Simulation summary

Compound; Space group; Case; Functional; Remark; Isotropic hyperfine coupling constant a_iso of ⁴³Ca [MHz]; Anisotropic ⁴³Ca hyperfine constant b (A∥ = a + 2b) [MHz]
monoclinic HfO2; P21/c; Ca dopant on a Hf site neighboring Cu at an interstitial site, charge +2, spin 1/2, about C1 symmetry, nucleus: Ca with 7 O at 2.18 to 2.39 Å and 1 Cu at 2.56 Å, part of the defect, 2.37 Å from the atom with the most spin; PBEsol on HSE06 geometries; the isotropic part lacks core polarization; -0.94; -1.26